Calculated properties

Compound, Space group, System, Theory, Remark, Result
YAlO3, R-3c, "neutral Al-on-Y antisite, 40-atom cell", DFT-HSE06, -, average outward movement of the atoms coordinating the defect site -0.342 angstrom; largest host-atom relaxation distance 0.350 angstrom
MnNiSe2, P-3m1, "(10-10) surface, 12.6 Å film", DFT-PBEsol, -, specific surface energy 0.61 J m⁻²
Cu2Al3, No. 164, "Sb_Al defect (6-fold site), substituted fraction x = 1/18", DFT-r2SCAN, doubtful, substitution energy 1.92 eV
Sc2Co3CuAu3, Cm, -, BEEF-vdW, -, mean density of states in a window of roughly ±0.4 eV centred on E_F 0.709 states/eV per atom; spin polarization near E_F -32.97 %; highest spin magnetic moment among all atomic sites 1.421 μ_B
SrVSbO6, No. 8, -, vdW-DF2, -, E_form -2.30 eV/atom
Ga2AlB2As5, No. 160, "(11-20) face, d_slab = 7.5 Å", DFT (LDA), -, valence band maximum below the vacuum level 5.19 eV
WCu4, C2/m, -, DFT-r2SCAN, "doubtful: the cells may differ in a second way, such as a distortion that only some of them made, so their differences needn't come from the stated change", lattice parameter along the a axis 4.478 angstrom; cell length b 2.702 angstrom
AgRu, No. 166, "(11-20) face, d_slab = 8.1 Å", DFT-r2SCAN, -, specific surface energy 1.57 J m⁻²
Nb5C2, No. 2, "neutral V_Nb defect (site 2 of 3), supercell size: 28 atoms", DFT-r2SCAN, -, average outward movement of the atoms coordinating the defect site -0.046 angstrom; largest host-atom relaxation distance 0.127 angstrom
YNiCuSi2, No. 119, "(100) face, d_slab = 5.9 Å", r2SCAN+rVV10, -, specific surface energy 2.09 J m⁻²
UCrO4, No. 14, "(001) face, d_slab = 5.3 Å", DFT-PBEsol, -, magnetic moment per atom 0.67 Bohr magnetons per atom
MnRuCoSi, F-43m, -, DFT-PBEsol, -, θ_D from elastic constants 522.1 K
Ag2CdSiS4, No. 31, -, DFT-PBEsol, -, lowest photon energy hν with α ≥ 10 μm⁻¹ 2.835 eV; reflectance at 589 nm 24.01 %; refractive index at 589 nm 2.912; imaginary part of the refractive index at 589 nm 0.159; refractive index at 193 nm 2.166; imaginary part of the refractive index at 193 nm 1.736
Sc4Au2AgGa, No. 166, "neutral Ga_Ag defect, supercell size: 32 atoms", DFT-r2SCAN, -, average outward movement of the atoms coordinating the defect site -0.020 angstrom; largest host-atom relaxation distance 0.032 angstrom
Rb2ZrBr6, No. 225, -, DFT-HSE06, -, calculated minimum direct band gap 3.930 eV
Co3Pd, No. 139, -, DFT-PBEsol, -, magnetic moment per atom 1.38 Bohr magnetons per atom
Ti6Ir7Al16, No. 225, "Ta_Ti defect, substituted fraction x = 1/6", DFT-HSE06, -, mean density of states in a window of roughly ±0.4 eV centred on E_F 0.322 states/eV per atom
Hf3PdNiSi3, No. 38, "neutral Pd_Hf defect (next to 6 Hf, 4 Pd and 5 Si), supercell size: 48 atoms", TM, -, mean density of states in a window of roughly ±0.4 eV centred on E_F 0.442 states/eV per atom
NiPd2Si4, No. 12, -, MACE-MPA-0 (machine-learned potential), -, isotropic aggregate V_S 2.543 km/s; θ_D from elastic constants 347.1 K
Mg6TeSe5, C2/m, -, DFT-PBEsol, -, isotropic aggregate V_S 3.076 km/s; θ_D from elastic constants 366.5 K
orthorhombic ZnSnN2, No. 33, -, PET-OMat-S (machine-learned potential), -, E_form -0.02 eV/atom
Zn6S2Se3Te, No. 115, "neutral Te_Se defect (site 1 of 2), supercell size: 24 atoms", r2SCAN0+SOC, -, calculated largest spacing between adjacent energy levels near the Fermi level 2.826 eV; calculated energy gap between occupied and unoccupied states 2.826 eV
Zr3RuO, No. 63, "(110) face, d_slab = 9.4 Å", DFT-PBEsol, -, avg. NN distance r_NN 2.288 angstrom; slab thickness between the outermost nuclei 8.256 angstrom; shortest interatomic distance 2.108 angstrom
BaPt2Sb2, C2/m, -, rev-vdW-DF2, -, mean density of states in a window of roughly ±0.4 eV centred on E_F 0.506 states/eV per atom